First-principles data

amorphous InGaZnO4 (a-InGaZnO4), O atom (bonded to 3 In and 1 Ga; 2.81 Å from the defect) at an O vacancy holding one H (charge +1; as H on metal; the missing O was bonded to 3 In and 1 Ga; nearest metals Ga at 1.9 Å, In at 2.2 Å, In at 2.4 Å, In at 2.6 Å and Ga at 3.6 Å); r2SCAN meta-GGA (remark: not checked against measurements; a learned potential made the glass; without the cell's charged background, about 0.2 eV higher per unit of positive charge; with the core hole its sign may differ); initial-state O 1s binding-energy shift (relative to its element's mean in the defect-free film) 0.09 eV; initial-state O 1s binding-energy shift (relative to the same atom without the defect) 0.27 eV